Computed values

crystal & space group & system & functional & remark & frequency of the lowest Γ-point optical mode (negative values denote imaginary frequencies) [cm⁻¹] \\
\hline
C24H20O4 & P21/c & - & rVV10 & - & 40.65 \\
Be3HgZn3Te7 & R3m & - & SevenNet-0 (machine-learned potential) & - & 15.69 \\
TaMoCo$_5$Cu & P4/mmm, #123 & - & MACE-MPA-0 (machine-learned potential) & - & 120.7 \\
Pd$_{12}$Sn$_3$Sb & Fmm2, #42 & - & PET-MAD-S 1.6 (machine-learned potential) & - & 44.10 \\
CoPtPdNi & P2/m, #10 & - & EAM (force field) & - & 77.73 \\
Mn$_2$Ni$_3$Au$_3$ & Pmmm, #47 & - & HSE06 & doubtful & 77.55 \\
Al$_5$Sc$_3$ & Cmmm, #65 & - & PBEsol & - & 91.57 \\
Ta7Co & Im-3m & - & PET-OMat-S (machine-learned potential) & - & 61.08 \\
C$_6$H$_8$Cl$_2$N$_2$Ni & P2/c, #13 & at 4.5 GPa & rVV10 & - & -27.55 \\
Ta$_3$MoN$_2$ & P3m1, #156 & - & PBEsol & - & 58.69 \\
BaBiAsO6 & P312 & - & SevenNet-0 (machine-learned potential) & - & 87.56 \\
Ti$_6$C$_5$S & C2/m, #12 & - & SevenNet-0 (machine-learned potential) & - & 156.5 \\